{"formula": "CuCd2Zn3O6", "sg": "R3, No. 146", "xc": "DFT-r2SCAN", "N(E) within ~0.4 eV of EF [states/eV per atom]": 0.232, "spin polarization near EF [%]": -96.15, "max. atomic spin moment ms [μ_B]": 0.627}
{"formula": "hcp Fe", "sg": "P6_3/mmc, No. 194", "xc": "DFT-HSE06", "N(E) within ~0.4 eV of EF [states/eV per atom]": 0.836, "highest phonon frequency at q = 0 for the cell used in the calculation [cm^-1]": 338.9}
{"formula": "Hf5S3Se5Te2", "sg": "P3m1, No. 156", "xc": "r²SCAN+D3(BJ)", "N(E) within ~0.4 eV of EF [states/eV per atom]": 0.191}
{"formula": "BaAu", "sg": "P63/mmc", "xc": "vdW-DF3-opt2", "N(E) within ~0.4 eV of EF [states/eV per atom]": 0.755}
{"formula": "La2Au4Zn3Cd", "sg": "C222, No. 21", "xc": "OFR2", "N(E) within ~0.4 eV of EF [states/eV per atom]": 0.544}
{"formula": "V3Mo3Al2C4", "sg": "P3m1, No. 156", "xc": "MS1", "N(E) within ~0.4 eV of EF [states/eV per atom]": 0.603}
{"formula": "HfNiGe", "sg": "Pnma, No. 62", "xc": "DFT-r2SCAN", "N(E) within ~0.4 eV of EF [states/eV per atom]": 0.350, "Hill-averaged shear modulus GH [GPa]": 94.84, "Hill-averaged Young's modulus [GPa]": 241.1, "Poisson's ratio (Voigt–Reuss–Hill average)": 0.271, "longitudinal sound velocity vl (polycrystalline) [km s⁻¹]": 5.151, "shear sound speed (polycrystalline) [km s⁻¹]": 2.887}
{"formula": "GeSn2", "sg": "P3m1, No. 156", "case": "+4.5% uniaxial strain parallel to [0001]", "xc": "MS-PBEl", "N(E) within ~0.4 eV of EF [states/eV per atom]": 0.164}
{"formula": "Ti3Cr2Si2C7", "sg": "R3m, No. 160", "case": "at the lattice parameters of Ti3Mo2Si2C7", "xc": "DFT-r2SCAN", "N(E) within ~0.4 eV of EF [states/eV per atom]": 0.159, "spin polarization near EF [%]": 46.93, "max. atomic spin moment ms [μ_B]": 2.036}
{"formula": "ZrAl2B6", "sg": "R-3m", "xc": "DFT-PBEsol", "N(E) within ~0.4 eV of EF [states/eV per atom]": 0.212, "Hill-averaged shear modulus GH [GPa]": 124.8, "Hill-averaged Young's modulus [GPa]": 310.4, "highest phonon frequency at q = 0 for the cell used in the calculation [cm^-1]": 951.5, "enthalpy of mixing ΔH_mix from the P6/mmm end members ZrB2 and AlB2 [meV/atom]": 103.3, "Poisson's ratio (Voigt–Reuss–Hill average)": 0.244}
{"formula": "Mn3W3Si2", "sg": "R32, No. 155", "xc": "MS-PBEl", "N(E) within ~0.4 eV of EF [states/eV per atom]": 0.784, "enthalpy of mixing ΔH_mix from the Pm-3n end members Mn3Si and W3Si [meV/atom]": 9.735}
{"formula": "BaRh6Si4", "sg": "P-6m2", "xc": "vdW-DF-cx", "N(E) within ~0.4 eV of EF [states/eV per atom]": 0.371}